gamma-bismuth stannate, under biaxial strain of +1% in the (110) plane | DFT-PBEsol | strain energy per atom: 2.084 meV/atom | direction-averaged in-plane stress σip (positive for tension): 2.720 GPa
Be2CdHgSe4 in I-42m | HSEsol | cell volume per atom: 21.9 Å³/atom
α-tin selenide in Pnma, +3.6% [100]/[010] shear strain | DFT (LDA) | energy at which optical absorption first reaches 10 per micrometre: 1.306 eV | optical reflectivity at a wavelength of 589 nm: 50.83 % | index of refraction at 589 nm: 4.763 | 589 nm extinction coefficient: 2.353 | index of refraction at 193 nm: 0.876 | 193 nm extinction coefficient: 2.002; vs measured: unstrained SnSe (Pnma): refractive index 3.8 (at 589 nm)
Hf3Zr3PtSb2 in P-62m | DFT (r2SCAN) | cell volume per atom: 21.5 Å³/atom
Sr3Al in P4/mmm | hybrid DFT (HSE06) | incompressibility: 17 GPa
Zn4S2SeTe in Aem2 | DFT (r2SCAN) | calculated band-gap energy: 1.53 eV
Y3NiLiCuAl3 in P-62c | hybrid DFT (HSE06) | near-Fermi-level density of states (DOS, window half-width ≈ 0.4 eV): 0.548 states/eV per atom
A15 triniobium aluminide in Pm-3n, -1.5% strain applied along the [001] axis | r²SCAN+SOC | near-Fermi-level density of states (DOS, window half-width ≈ 0.2 eV): 1.369 states/eV per atom | strain energy per atom: 0.513 meV/atom | uniaxial tensile stress (negative in compression): -1.971 GPa